cubic BaCl<sub>2</sub> (+0.5% axial strain in the [001] direction) was studied in PBE+D3(BJ), where its ΔE vs. the undeformed cell equals 0.106 meV per atom and its uniaxial stress σ (positive in tension) equals 0.206 GPa.